Computed values

We ran r²SCAN on CsNa₄Hg₃F₁₂ in Im3̄ and found that its field gradient Vzz (Cs) is 0.00 ×10²¹ V/m², its field gradient Vzz (Na) is 0.66 ×10²¹ V/m², its field gradient's asymmetry (Na) is 0.00, its quadrupole coupling size (Na) is 1.66 MHz, its highest NQR line (Na) is 0.828 MHz and its field gradient Vzz (F) is 11.7 ×10²¹ V/m².

We ran r²SCAN on Sr₂Pt₄Si₂As in I4̄m2 and found that its field gradient Vzz (As) is 5.85 ×10²¹ V/m², its field gradient's asymmetry (As) is 0.00, its quadrupole coupling size (As) is 44.0 MHz and its highest NQR line (As) is 22.0 MHz.

When Ba₂Au₃InSb₄ in P4̄m2 is calculated with r2SCAN+rVV10, the states at Fermi level with spin-orbit coupling is 0.28 per eV per atom.

When SrTi(AsO₄)₂ in C2/m is calculated with r²SCAN, the elastic constant (C44) is 56.0 GPa, the elastic constant (C55) is 42.2 GPa, the elastic constant (C66) is 44.7 GPa, the elastic constant (C15) is -20.5 GPa, the elastic constant (C25) is -19.1 GPa and the elastic constant (C35) is -12.2 GPa.